r²SCAN's bands fitted to HSE06's (with spin-orbit coupling) predicts that KCuS (space group Pnma) has an E_g used (HSE06+SOC) of 3.07 eV. r²SCAN's bands fitted to HSE06's (with spin-orbit coupling) gives chalcopyrite CuGaTe2 (space group I-42d) an E_g used (HSE06+SOC) of 1.13 eV. r²SCAN's bands fitted to HSE06's (with spin-orbit coupling) predicts that LiNO₃ (space group R3̄c) has an E_g used (HSE06+SOC) of 5.19 eV. r²SCAN's bands fitted to HSE06's (with spin-orbit coupling) gives chalcopyrite SnZnP₂ (space group I4̄2d) (temperature: 600, bands: hse06, carriers: electrons, doping: 19) an E_g used (HSE06+SOC) of 1.65 eV. r²SCAN's bands fitted to HSE06's (with spin-orbit coupling) gives Hg₂MgSe₂S (space group Cmc2₁) an E_g used (HSE06+SOC) of 1.21 eV. r²SCAN's bands fitted to HSE06's (with spin-orbit coupling) predicts that gamma-Ca₂SiO₄ has an E_g used (HSE06+SOC) of 5.93 eV. r²SCAN's bands fitted to HSE06's (with spin-orbit coupling) gives InZn₂PN₄ (space group Pmn2₁) an E_g used (HSE06+SOC) of 2.82 eV. r²SCAN's bands fitted to HSE06's (with spin-orbit coupling) gives kesterite SnBeCu₂Se₄ an E_g used (HSE06+SOC) of 1.12 eV. r²SCAN's bands fitted to HSE06's (with spin-orbit coupling) predicts that AlCdAsSe (space group R3m) (temperature: 300, bands: hse06, carriers: electrons, doping: 19) has an E_g used (HSE06+SOC) of 2.04 eV. r²SCAN's bands fitted to HSE06's (with spin-orbit coupling) gives InGeO₃ (space group P3̄1m) an E_g used (HSE06+SOC) of 2.72 eV. r²SCAN's bands fitted to HSE06's (with spin-orbit coupling) predicts that ordered ZnTe₀.₈S₀.₂ (space group I4̄) (temperature: 900, bands: hse06, carriers: electrons, doping: 19) has an E_g used (HSE06+SOC) of 2.05 eV. r²SCAN's bands fitted to HSE06's (with spin-orbit coupling) gives Mg₂Te₃O₈ (space group C2/c) an E_g used (HSE06+SOC) of 4.90 eV.